Computed values

the study of adsorption in HSE06 (starting from r2SCAN's structures) gives the (100) surface of TlSmMo2O8 (P4/nnc) an adsorption energy of OH by HSE06 of 2.34 eV.

the study of adsorption in HSE06 (starting from r2SCAN's structures) gives Rb2TiSi3O9(10-10) surface (P6_3/m) (slab: large) an adsorption energy of OH by HSE06 of 1.45 eV.

the study of adsorption in HSE06 (starting from r2SCAN's structures) gives SrCu2O4(0 0 1) surface (I4_1/a) (slab: large) an adsorption energy of OH by HSE06 of 1.71 eV.

the study of adsorption in HSE06 (starting from r2SCAN's structures) predicts that the (111) surface of B-Nb2O5 (C2/c) has an adsorption energy of OH by HSE06 of 1.95 eV.

the study of adsorption in HSE06 (starting from r2SCAN's structures) predicts that inverse spinel nickel gallate(1 1 0) surface (P4_122) (slab: large) has an adsorption energy of OH by HSE06 of 0.04 eV.

the study of adsorption in HSE06 (starting from r2SCAN's structures) predicts that LuY2In3O9(11-20) surface (P6_3cm) (slab: large) has an adsorption energy of OH by HSE06 of 1.34 eV.

the study of adsorption in HSE06 (starting from r2SCAN's structures) gives Sn6SiO8(1 1 0) surface (F-43m) (remark: at this coverage) an adsorption energy of OH by HSE06 of 0.72 eV.

the study of adsorption in HSE06 (starting from r2SCAN's structures) predicts that the (011) surface of NiCrO4 (Cmcm) (slab: large) has an adsorption energy of OH by HSE06 of 1.88 eV.

the study of adsorption in HSE06 (starting from r2SCAN's structures) gives K4CaUSi4O14(1 0 0) surface (P-4n2) an adsorption energy of OH by HSE06 of 0.52 eV.

the study of adsorption in HSE06 (starting from r2SCAN's structures) predicts that orthorhombic yttrium molybdate(1 0 0) surface (Pbcn) has an adsorption energy of OH by HSE06 of 2.23 eV.

the study of adsorption in HSE06 (starting from r2SCAN's structures) gives Cu4AgAu3(1 0 1) surface (I4/mmm) (remark: on one of two sides that nearly tie) an adsorption energy of OH by HSE06 of 0.38 eV and an adsorption energy of O less that of OH by HSE06 of 1.39 eV.

the study of adsorption in HSE06 (starting from r2SCAN's structures) predicts that NaInSi2O6 pyroxene(1 1 0) surface (slab: large) has an adsorption energy of OH by HSE06 of 2.01 eV.